| formula | symmetry | system | theory | remark | average electron effective mass [m_0] |
|---|---|---|---|---|---|
| Zn<sub>2</sub>CdMg<sub>2</sub>O<sub>5</sub> | #160 | uniaxially strained by -3% along [0001] | PBEsol | - | 0.19 |
| SnTiPb<sub>2</sub>O<sub>6</sub> | #123 | - | PBE | doubtful | 0.71 |
| Mg<sub>2</sub>GeSiN<sub>4</sub> | #7 | uniaxially strained by +3.6% along [100] | PBE | - | 0.29 |
| AlCuGeSe<sub>4</sub> | #82 | biaxially strained by +2% in the (100) plane | PBEsol | doubtful | 0.14 |
| HgF<sub>2</sub> | #225 | under 2.5 GPa pressure | LDA | - | 0.27 |
| VTaO<sub>5</sub> | #10 | cell parameters taken from TaNbO<sub>5</sub> | r2SCAN | doubtful | 0.88 |
| TiHfPbCaO<sub>6</sub> | #6 | under 6 GPa pressure | PBEsol | doubtful | 0.81 |
| NiRbCl<sub>3</sub> | #194 | - | PBE | doubtful | 3.67 |
| Cu<sub>7</sub>InO<sub>4</sub> | #166 | - | PBE+U+D3(BJ) | - | 0.25 |
| FeMgPbH<sub>6</sub> | #216 | under 4 GPa pressure | PBE | - | 0.77 |
| GaAl<sub>5</sub>N<sub>6</sub> | #157 | - | r2SCAN | - | 0.30 |
| zabuyelite (Li2CO3) | C2/c | -1.5% biaxial strain in the (100) plane | PBEsol | - | 1.78 |